compound & symmetry & system & method & remark & F 1s core-level binding energy shift relative to substitutional F on the O site in charge state +1 [eV] \\
\hline
monoclinic HfO2 & P21/c & La on Hf's site next to interstitial F, charge -2, atom: F with 3 Hf at 2.21 to 2.83 Å, 7 O at 2.35 to 2.72 Å and 1 La at 2.47 Å, part of the defect & HSE06 ΔSCF on r2SCAN geometries & such values missed their lab check, which had only other elements & -2.15 \\